Simulation summary

| Formula | Space group | System | Theory | Remark | Result |
|---|---|---|---|---|---|
| AlWTi | Fmm2 | - | GGA-PBEsol | - | volume 15.6 Å³ per atom |
| Rh4ZrHfMg2 | P4/mmm | - | PET-MAD-S 1.6 (machine-learned potential) | without LO-TO splitting | top optical phonon 326 cm⁻¹ |
| SnNi | P6/mmm | - | HSE03 | - | density of states within about 0.2 eV of the Fermi level 0.510 states/eV per atom |
| LiTcCl6 | C2/m | - | rVV10 | - | energy of formation -1.06 eV per atom |
| ordered PbGe0.25Sn0.75 | Cmm2 | +2.4% [001] uniaxial strain | r2SCAN+SOC | - | density of states within about 0.2 eV of the Fermi level 0.148 states/eV per atom; energy relative to the unstrained cell 1.949 meV/atom; uniaxial stress, positive in tension 0.727 GPa |
| ordered Hf0.5Ti0.5Mn2 | F-43m | - | LDA | - | density of states within about 0.2 eV of the Fermi level 1.672 states/eV per atom; largest spin moment on one atom 0.000 μB |
| AlGaAsSb | Pmc2_1 | biaxially strained by +0.5% in the (100) plane | r²SCAN | - | lowest optical phonon at the zone centre (negative if imaginary) 54.53 cm⁻¹ |
| ordered Ba0.5Sr0.5Bi5 | C2/m | - | GGA-PBEsol | - | shortest distance from Sr to its first shell of neighbours 3.444 Å; longest distance from Sr to its first shell of neighbours 4.098 Å |